Calculated properties

Calculations on Rb4O (space group Pbam) with DFT (PBEsol) yield a resistivity of a square wire of width 8 nm at 300 K of 34.4 micro-ohm cm.